Computed values

Crystal	Symmetry	System	Functional	Volume per atom [Å³/atom]
Ga4InP5	No. 44	+3% axial strain in the [100] direction	GFN1-xTB (tight binding)	23.3